Computed values

According to DFT-r2SCAN, a (010)-oriented MoIrPt7 surface (space group Fmm2, no. 42) has a work function φ of 5.41 eV.

At the DFT-r2SCAN level, a (001)-oriented ThZr5C2N4 surface (space group P21/m, no. 11) shows a work function φ of 2.17 eV.

At the DFT-r2SCAN level, a (010)-oriented CuAl surface (space group Pnma, no. 62) shows a work function φ of 4.35 eV.

At the DFT-r2SCAN level, a (210)-oriented TiZnGa2 surface (space group Pmma, no. 51) shows a work function φ of 4.52 eV.

At the DFT-r2SCAN level, a (001)-oriented AgCu3O4 surface (space group P2/m, no. 10) shows a work function φ of 5.67 eV.

At the DFT-r2SCAN level, a (100)-oriented Zr9Pb2Sn2C6 surface (space group C2/m, no. 12) shows a work function φ of 4.82 eV.

At the r²SCAN+rVV10 level, a (0001)-oriented Cu3Ga surface (space group P63/mmc, no. 194) shows a work function φ of 4.95 eV.

At the DFT-r2SCAN level, a (0001)-oriented HfCd surface (space group P-3m1, no. 164) shows a work function φ of 4.54 eV.

At the DFT-r2SCAN level, a (11-22)-oriented Zr9O2N4 surface (space group P-3c1, no. 165) shows a work function φ of 3.49 eV.

According to DFT-r2SCAN, the (110) surface of ZrAs2 (space group Pnnm) has a work function φ of 4.75 eV.

According to DFT-r2SCAN, a (001)-oriented WFeAl2Si2 surface (space group Pmma, no. 51) (NSP calculation) has a work function φ of 3.22 eV.

At the DFT-r2SCAN level, a (110)-oriented titanium monosilicide surface (space group P213, no. 198) shows a work function φ of 4.51 eV.

At the DFT-PBEsol level, a (100)-oriented ScTi2Al3 surface (space group Cmmm, no. 65) shows a work function φ of 3.95 eV.

According to DFT-r2SCAN, a (111)-oriented HfTaP2 surface (space group Pmmn, no. 59) has a work function φ of 4.19 eV.

At the DFT-r2SCAN level, a (010)-oriented FeCo2Si3 surface (space group P212121, no. 19) shows a work function φ of 4.58 eV.

According to DFT-PBEsol, a (111)-oriented NbInAl2 surface (space group I4/mmm, no. 139) has a work function φ of 4.24 eV.